Formula  Symmetry  Case  Method  Remark  Result
YCuF6  R-3, rhombohedral  -  DFT (PBEsol)  -  minimum optical phonon frequency ω_min at the Γ point (imaginary modes negative) 111.6 cm^-1
Zr2C  P-3m1  on the lattice of Ti2C  DFT (PBEsol)  -  incompressibility 247 GPa
Sb2Se2Te  R-3m, rhombohedral  -1% axial strain in the [11-20] direction  HSE06+D3  -  theoretical lowest direct bandgap 0.874 eV; energy difference ΔE with respect to the unstrained lattice 0.618 meV atom⁻¹; σ (uniaxial, tension positive) -0.663 GPa
NaLi2AcP2  P-3m1, trigonal  -0.8% axial strain in the [0001] direction  r2SCAN meta-GGA  -  strong-absorption onset (α = 10 μm⁻¹) 1.850 eV; reflectance at 589 nm 31.86 %; n(589 nm) 3.424; k at 589 nm 0.727; n(193 nm) 1.419; k at 193 nm 2.461
Pt6Mn5Ru  C2/m, monoclinic  -  DFT (PBEsol)  not the ground state  enthalpy of formation -0.1 eV atom⁻¹
W2SSe2Te  P3m1, trigonal  (0001)-plane biaxial strain: -0.8%  evGW0@r2SCAN  -  theoretical band gap Eg 1.3 eV
Ir7Hg  Fm-3m, cubic  (111)-plane biaxial strain: -0.5%  r2SCAN meta-GGA  -  reflectance at 589 nm 75.66 %; n(589 nm) 2.411; k at 589 nm 5.290; n(193 nm) 1.185; k at 193 nm 1.826
Sc2O  P-3m1  -  SCAN+rVV10  -  enthalpy of formation -2.2 eV atom⁻¹